monoclinic K6Hg3O (C2/m, No. 12) by SevenNet-l3i5 (machine-learned potential) => lowest q = 0 optical phonon frequency ν_opt (minus sign if imaginary) 14.93 1/cm
BaRu2C2 (I4/mmm) by r2SCAN meta-GGA => lowest q = 0 optical phonon frequency ν_opt (minus sign if imaginary) 67.13 1/cm